Computed values

Task: estimate the r²SCAN+D3(BJ)-ATM result for tetragonal Li₂O (lithium oxide) [P4₂/mnm, #136] (-1.2% biaxial strain in the (110) plane).
Answer: energy relative to the unstrained structure 1.848 meV per atom and mean in-plane stress (negative in compression) -2.763 GPa